## B11 AgZr [P4/nmm]
LAK results
density of states within about 0.2 eV of the Fermi level: 0.565 states/eV per atom
mean Fermi velocity: 4.595 10⁵ m/s

## Cu2FCl [P4/mmm], at 2 GPa
AM05 results
remark: doubtful
density of states within about 0.2 eV of the Fermi level: 0.039 states/eV per atom

## PbSiGe2 [P3m1]
DFT-PBE results
density of states within about 0.2 eV of the Fermi level: 0.144 states/eV per atom

## Zn3PSb [Pmm2]
DFT-PBEsol results
density of states within about 0.2 eV of the Fermi level: 0.173 states/eV per atom

## CrB-type YSi, +2.4% biaxial strain parallel to (100)
RPBE results
density of states within about 0.2 eV of the Fermi level: 0.584 states/eV per atom
mean Fermi velocity: 4.083 10⁵ m/s
energy relative to the unstrained cell: 12.69 meV/atom
mean in-plane stress, positive in tension: 3.703 GPa

## Au2GeP2 [Cmcm], in the unit cell of Au2PbP2
DFT-PBE results
remark: doubtful
density of states within about 0.2 eV of the Fermi level: 0.319 states/eV per atom

## Pd3Pt3Fe2 [P4mm], in the unit cell of Fe2Pt3Ni3
DFT-PBEsol results
density of states within about 0.2 eV of the Fermi level: 1.098 states/eV per atom
spin polarisation near the Fermi level: -41.88 %
largest spin moment on one atom: 3.033 μB

## Ni3In2 [R-3m]
PW91 results
density of states within about 0.2 eV of the Fermi level: 0.504 states/eV per atom

## TaMoSe4 [P-6m2], on the lattice of TaMoS4
rev-vdW-DF2 results
density of states within about 0.2 eV of the Fermi level: 0.476 states/eV per atom

## Fe2BiScO6 [R3], in the ferromagnetic phase
DFT (r2SCAN) results
density of states within about 0.2 eV of the Fermi level: 0.419 states/eV per atom
spin polarisation near the Fermi level: -100 %
largest spin moment on one atom: 3.902 μB

## PdPtIr2Si4 [Pm], +0.8% biaxial strain parallel to (001)
optB86b-vdW results
density of states within about 0.2 eV of the Fermi level: 0.170 states/eV per atom

## rock-salt InAs [Fm-3m]
DFT-PBE results
density of states within about 0.2 eV of the Fermi level: 0.606 states/eV per atom
mean Fermi velocity: 8.044 10⁵ m/s

## IrRu5MoW [Amm2], +2.4% shear deformation between [100] and [001]
DFT-PBEsol results
density of states within about 0.2 eV of the Fermi level: 0.847 states/eV per atom
energy relative to the unstrained cell: 4.981 meV/atom
shear stress: 4.745 GPa

## Pb9Si [R3m]
DFT-PBE results
remark: doubtful
density of states within about 0.2 eV of the Fermi level: 0.247 states/eV per atom

## epsilon-TaN [P-62m], ε_[0001] = +0.8%, uniaxial
DFT-PBE results
density of states within about 0.2 eV of the Fermi level: 0.095 states/eV per atom

## MoO2Se [P4/mmm]
PBEsol+U results
density of states within about 0.2 eV of the Fermi level: 0.137 states/eV per atom

## SnNiAg2 [Pmmn], at 10 GPa
DFT-PBEsol results
density of states within about 0.2 eV of the Fermi level: 0.384 states/eV per atom

## MoCaS2Cl [I-4m2], uniaxial ε_[100] = +3%, ε⊥ = 0
DFT (LDA) results
density of states within about 0.2 eV of the Fermi level: 0.615 states/eV per atom
uniaxial stress, positive in tension: 2.655 GPa

## Sn2Cu3Ag3 [P-6m2], ε_[1-100] = -2.4%, uniaxial
DFT-PBEsol results
density of states within about 0.2 eV of the Fermi level: 0.267 states/eV per atom
energy relative to the unstrained cell: 2.808 meV/atom
uniaxial stress, positive in tension: -2.118 GPa

## SnPbIn2Li4 [R-3m]
DFT-PBE results
density of states within about 0.2 eV of the Fermi level: 0.339 states/eV per atom

## NaBSe2 [Cm], at 5 GPa
DFT-PBEsol results
density of states within about 0.2 eV of the Fermi level: 0.365 states/eV per atom
mean Fermi velocity: 3.081 10⁵ m/s

## VWS4 [P-6m2]
SCAN results
density of states within about 0.2 eV of the Fermi level: 0.137 states/eV per atom
spin polarisation near the Fermi level: -57.37 %
largest spin moment on one atom: 0.966 μB

## NbTi2Zr2N5 [C2/m]
LDA (VWN) results
density of states within about 0.2 eV of the Fermi level: 0.395 states/eV per atom

## Sn2Si2CGe3 [R3m], -3% biaxial strain parallel to (0001)
DFT-PBEsol results
density of states within about 0.2 eV of the Fermi level: 0.150 states/eV per atom
energy relative to the unstrained cell: 21.59 meV/atom
mean in-plane stress, positive in tension: -5.347 GPa